DFT results

We ran DFT (r2SCAN) on hexagonal Ti$_{2}$Zr$_{3}$Si$_{3}$ (space group P6$_{3}$/mcm, hexagonal) (wavelength: 633, thickness: 10) and found that its yellowness b* is 3, its chroma C* is 4, its share of sunlight that a flat surface absorbs is 46 %, its transmittance of daylight through a film 10 nm thick is 19 %, its width of the hyperbolic range of photon energy is 0.00 eV and its contrast of the reflectance between polarisations at 633 nm is 6 points.